At the DFT-r2SCAN level, orthorhombic Mg₅Pd₆Si [Cmmm, No. 65] (remark: metallic, and in good metals electrons carry most of the heat) shows a Pugh ratio (K/G) of 3.49, a longitudinal sound velocity of 4.62 km s⁻¹, a vt of 2.11 km s⁻¹, an average sound velocity of 2.37 km s⁻¹, a Debye characteristic temperature of 285 K and a κL,min of 0.80 W/m-K.

According to DFT-r2SCAN, Ca2CoPt3Si4 [P-4m2] has a Ca 3d partial density of states at the Fermi level per eV per Ca atom of 0.35, a Co 3d partial density of states at the Fermi level per eV per Co atom of 0.65, a Pt 5d partial density of states at the Fermi level per eV per Pt atom of 0.21 and a Si 3p partial density of states at the Fermi level per eV per Si atom of 0.36.

At the DFT-r2SCAN level, orthorhombic Y₂CoRhAl [Imm2, No. 44] shows a 11 component of the elastic stiffness tensor in Voigt notation of 154 GPa, a 12 component of the elastic stiffness tensor in Voigt notation of 81.8 GPa, a 13 component of the elastic stiffness tensor in Voigt notation of 80.9 GPa, a 22 component of the elastic stiffness tensor in Voigt notation of 137 GPa, a 23 component of the elastic stiffness tensor in Voigt notation of 43.4 GPa and a 33 component of the elastic stiffness tensor in Voigt notation of 152 GPa.

At the DFT-r2SCAN level, monoclinic RbB₃N₂H₁₂ [P2₁/c, No. 14] shows a heat of formation of -0.41 eV atom⁻¹.

According to r2SCAN+U, rhombohedral Mn₃Sb(PO₄)₆ [R3, No. 146] has a product of resistivity and electron mean free path along the least favourable axis of 246 ×10⁻¹⁶ Ω m² and a degree of transport spin polarisation of 99 %.

According to DFT-r2SCAN, BaCuZnGa2 [I-4m2] has an imaginary dielectric function ε2 (interband only) at 3 eV of 11 and an imaginary dielectric function ε2 (interband only) at 5 eV of 5.2.

According to DFT-r2SCAN, rhombohedral NiPt₂Sn₄ [R3̄m, No. 166] has a tin 5p occupation number per atom of 2.5 and an occupied Sn 5p band centre relative to EF of -3.81 eV.

According to DFT-r2SCAN, tetragonal Sc₂MgZn₂ [P4/mbm, No. 127] has a calculated VBM–CBM gap of 0.00 eV.

According to r2SCAN+U, trigonal FrV(SO₄)₂ [P3̄, No. 147] has a volume of 15.8 Å³/atom.

At the DFT-HSE06 level, K3La2AcS6 [C2/m] shows a calculated VBM–CBM gap of 3.58 eV.

At the r2SCAN+rVV10 level, monoclinic TlPtH₂Cl₈ [C2/m, No. 12] shows a volume of 23.1 Å³/atom.

At the DFT-HSE06 level, tetragonal AcAl₂AmO₆ [P4₂/ncm, No. 138] shows a calculated direct band gap of 2.80 eV.

According to DFT-r2SCAN, tetragonal SrAu₂ZnGa [I4̄m2, No. 119] has a volume of 21.6 Å³/atom.

At the r2SCAN+rVV10 level, monoclinic CsZnSbSe₃ [P2₁/m, No. 11] shows a cesium 5p occupation number per atom of 6.0, a Cs 5p-band center vs. VBM (occupied states) of -8.40 eV, a zinc 3d occupation number per atom of 10, a Zn 3d-band center vs. VBM (occupied states) of -6.51 eV, an antimony 5s occupation number per atom of 1.9 and a Sb 5s-band center vs. VBM (occupied states) of -7.90 eV.

At the DFT-r2SCAN level, tetragonal Sr₂AgAu₄Ge₃ [P4̄m2, No. 115] shows a Sr 4d partial density of states at the Fermi level per eV per Sr atom of 0.33, an Ag 4d partial density of states at the Fermi level per eV per Ag atom of 0.044, an Au 5d partial density of states at the Fermi level per eV per Au atom of 0.11, a Ge 4s partial density of states at the Fermi level per eV per Ge atom of 0.047 and a Ge 4p partial density of states at the Fermi level per eV per Ge atom of 0.52.

At the DFT-r2SCAN level, YBiMg2O6 [R3] shows a shear modulus of 73.7 GPa, a modulus of elasticity of 186 GPa, a Poisson's ratio ν of 0.26, a ρ_calc of 6.03 g/cm³, an inverse volume compressibility of 130 GPa and a universal anisotropy index (5G_V/GR + KV/KR − 6) of 0.14.